First-principles data

Cu2ZnTiTe4 [I-4, no. 82] by r2SCAN => enthalpy of formation -0.4 eV atom⁻¹
Pb3Sn2 [Cmcm] by PBEsol => net magnetization 0.0 μ_B/atom